Calculated properties

Sc2RhIr (space group Fm-3m) / r2SCAN meta-GGA / elastic modulus c11 251 GPa / elastic modulus c12 123 GPa / elastic modulus c44 72.4 GPa
Ni2AuAl3 (space group P4/mmm) / r2SCAN meta-GGA / elastic modulus c11 222 GPa / elastic modulus c12 130 GPa / elastic modulus c13 147 GPa / elastic modulus c33 184 GPa / elastic modulus c44 83.9 GPa / elastic modulus c66 98.7 GPa
monoclinic AsNpS (space group P21/m) / r2SCAN meta-GGA / elastic modulus c11 141 GPa / elastic modulus c12 59.1 GPa / elastic modulus c13 27.5 GPa / elastic modulus c22 157 GPa / elastic modulus c23 36.6 GPa / elastic modulus c33 141 GPa
ZrMnGe (space group P4/nmm) / r2SCAN meta-GGA / elastic modulus c11 210 GPa / elastic modulus c12 98.1 GPa / elastic modulus c13 59.9 GPa / elastic modulus c33 221 GPa / elastic modulus c44 70.7 GPa / elastic modulus c66 129 GPa
orthorhombic Ga3GeZr4 (space group Pmm2) / r2SCAN meta-GGA / elastic modulus c44 72.0 GPa / elastic modulus c55 60.3 GPa / elastic modulus c66 138 GPa
orthorhombic SnY (space group Cmcm) / r2SCAN meta-GGA / elastic modulus c11 114 GPa / elastic modulus c12 31.2 GPa / elastic modulus c13 69.7 GPa / elastic modulus c22 154 GPa / elastic modulus c23 19.7 GPa / elastic modulus c33 118 GPa
tetragonal Ga2SrY (space group P4/mmm) / r2SCAN meta-GGA / elastic modulus c11 64.9 GPa / elastic modulus c12 43.8 GPa / elastic modulus c13 31.3 GPa / elastic modulus c33 81.4 GPa / elastic modulus c44 33.8 GPa / elastic modulus c66 46.7 GPa
orthorhombic MgNiSn2 (space group Cmcm) / r2SCAN meta-GGA / elastic modulus c44 12.5 GPa / elastic modulus c55 38.2 GPa / elastic modulus c66 7.0 GPa